Computed values

Compound, Symmetry, Case, Functional, "Refractive index at 589 nm, if that lies below the direct gap, on HSE06's bands", "Birefringence at 589 nm, if that lies below the direct gap, on HSE06's bands"
LuYB2O6, R-3, wavelength: 589, "HSE06 with independent particles, at 589 nm", 1.75, 0.051